First-principles data

crystal & space group & system & method & remark & result \\
\hline
Hf3TiS5Se3 & P3m1 & Nb substituting for Ti, 1 in 4 & vdW-DF2 & - & computed energy gap between occupied and unoccupied states 0.000 eV \\
antifluorite dimagnesium silicide & - & neutral V$_\text{Si}$ center, supercell of 24 atoms & PBEsol & doubtful: the moment doesn't fit the electron count, so bands are partly filled on this k-mesh & computed energy gap between occupied and unoccupied states 0.000 eV \\
ordered Sc$_{0.875}$Al$_{0.125}$N & Cmmm & Hf$_\text{Sc}$ center (site 3 of 3), 1 of 14 replaced & PBE & - & computed energy gap between occupied and unoccupied states 0.000 eV \\
löllingite-type ruthenium diarsenide & - & Mn$_\text{Ru}$ center, 1 of 8 replaced & PBEsol & - & computed energy gap between occupied and unoccupied states 0.000 eV \\
thallium lead triiodide & Cmcm & neutral V$_\text{I}$ center (site 2 of 2), supercell of 30 atoms & PBEsol0 & - & computed energy gap between occupied and unoccupied states 1.435 eV; M$_{tot}$ per cell 1 μB; maximum atom-resolved spin moment 0.249 μB \\
Al2 N1 P1 & R3m & Ge$_\text{P}$ center, 25% Ge doping & HSE06 & - & computed energy gap between occupied and unoccupied states 0.000 eV \\
ordered Si$_{0.5}$Sn$_{0.5}$ & R-3m & neutral V$_\text{Si}$ center (next to 4 Sn), supercell of 32 atoms & PBEsol & - & computed energy gap between occupied and unoccupied states 0.000 eV \\
ordered CdSe$_{0.5}$Te$_{0.5}$ & P3m1 & As$_\text{Te}$ center, 1 of 9 replaced & PBEsol & - & computed energy gap between occupied and unoccupied states 0.000 eV \\
Al2 As5 Ga2 In1 & Cm & - & PBEsol & - & computed energy gap between occupied and unoccupied states 0.193 eV; computed largest energy gap near the Fermi level 0.223 eV \\
ordered Mg$_{0.25}$Zn$_{0.75}$O & P3m1 & Sn$_\text{Zn}$ center (site 1 of 6), 16.7% Sn doping & PBEsol & - & computed energy gap between occupied and unoccupied states 0.000 eV \\
tetragonal spinel trimanganese tetroxide & - & N$_\text{O}$ center, 1 of 16 replaced & PBE & not the ground state; doubtful: the moment doesn't fit the electron count, so bands are partly filled on this k-mesh & computed energy gap between occupied and unoccupied states 0.000 eV \\
CuGaO2 & Pna21 & - & PBEsol & - & computed energy gap between occupied and unoccupied states 0.172 eV \\
Hg2 Te3 Zn1 & P1 & Sb$_\text{Te}$ center (site 5 of 6), 1 of 12 replaced & PBEsol & - & computed energy gap between occupied and unoccupied states 0.000 eV \\
ordered HfS$_{0.4}$Se$_{1.6}$ & P3m1 & Sb$_\text{Se}$ center (site 2 of 8), 12.5% Sb doping & LDA (VWN) & - & computed energy gap between occupied and unoccupied states 0.000 eV \\
Sb4SeTe5 & P1 & neutral Sb-on-Te antisite (site 1 of 5), 30-atom cell & SCAN & - & computed energy gap between occupied and unoccupied states 0.000 eV \\
Al2 N7 Sc2 Y3 & R3m & O$_\text{N}$ center (site 2 of 7), 1 of 21 replaced & PBEsol & - & computed energy gap between occupied and unoccupied states 0.000 eV \\